compound & symmetry & method & formation energy [eV/atom] \\
\hline
Al$_{2}$CuCo & P4/mmm & PBE & -0.39 \\